Formula	Case	Theory	Quadrupole coupling eQVzz/h of ²⁷Al [MHz]	Net spin on the atom (in its Voronoi cell) [electrons]
aluminum nitride	zirconium-on-aluminum substitution adjacent to an oxygen-on-nitrogen substitution, charge +1, spin 1/2, about Cs symmetry, nucleus: Al with 4 N at 1.86 to 1.90 Å, 3.19 Å from the atom with the most spin, mean of 2 alike	PBEsol on HSE06 geometries	-2.75	0.007